Calculated properties

r2SCAN+rVV10 run on ScAcTeO6 [P312, no. 149], (11-20) facet, 10.7 Å film finished: E_vac − E_CBM = 3.93 eV
PBEsol run on K4ZnSb2 [R-3m], (11-20) surface, 8.9 Å film finished: E_vac − E_CBM = 2.62 eV
r2SCAN run on ordered Mg0.25Cd0.75S0.75Se0.25 [P3m1, no. 156], (11-20) facet, 8.3 Å film finished: E_vac − E_CBM = 3.90 eV
N12 run on ordered Hg0.25Zn0.75Se [P3m1, no. 156], (11-20) facet, 8.1 Å film finished: E_vac − E_CBM = 3.88 eV
PBEsol run on Al2MgBa2As4 [C2/m, no. 12], (010) facet, 4.0 Å film finished: E_vac − E_CBM = 2.44 eV
HISS run on Hg2MgTe3 [Cmc21, no. 36], (100) facet, 20.6 Å film finished: E_vac − E_CBM = 4.16 eV
r2SCAN+D3(BJ) run on ordered Hf0.5Ti0.5SSe [P2/m, no. 10], 2D sheet, 1 layer finished: E_vac − E_CBM = 5.58 eV
GAM run on Cu2GeS2Se [Imm2, no. 44], (010) facet, 5.6 Å film finished: E_vac − E_CBM = 4.46 eV
HSE06 run on β-TaNO [P21/c], (100) surface, 4.9 Å film finished: E_vac − E_CBM = 5.23 eV
PBEsol run on Ag3AsSe4 [Pmn21, no. 31], (100) facet, 15.9 Å film finished: E_vac − E_CBM = 4.50 eV
HSE06 run on CsBr2 [I4/mmm], (110) surface, 13.8 Å film finished: E_vac − E_CBM = 3.08 eV
HSE06+D3(BJ) run on ULi2Br6 [P-31c, no. 163], 2D sheet, 1 layer (remark: not the ground state) finished: E_vac − E_CBM = 4.57 eV